Computed values

Ca$_3$CuNi$_2$(PO$_4$)$_4$ [C2/c, #15] | r²SCAN+U | density-of-states mass of conduction electrons 19 m_e | effective density of states in the conduction band at 300 K 2e+21 cm⁻³ | splitting between the lowest CB and the next like-spin CB 0.00 eV | hole effective mass m$_p$* 15 m_e | hole DOS effective mass 12 m_e | effective density of states at the valence band edge at 300 K 1e+21 cm⁻³
BaLa4Se5 [C2/m] | r²SCAN+rVV10 | mean Bader atomic volume of barium 26.6 Å^3 | mean Bader atomic volume of lanthanum 23.9 Å^3 | mean Bader atomic volume of selenium 34.2 Å^3
Y3AuN [Cmcm] | r²SCAN | cell volume per atom 21.5 Å3/atom
InP$_3$ [R$\bar{3}$m, #166] | r²SCAN | perceptual lightness L* 73 | a* (CIELAB colour) 2 | CIELAB b* 4 | chroma C* 4